Q: What does LDA give for As1 Ba1 Bi1 O6 [#149]?
A: The lowest optical phonon at the zone centre (negative if imaginary) is 96.19 cm⁻¹, the mean electronic relative permittivity is 4.192, the long-wavelength refractive index (mean over directions) is 2.047 and the birefringence (extraordinary less ordinary index) is -0.306.

Q: What does PBEsol give for Cs1 I3 K2 [#164]?
A: The static permittivity is 5.6.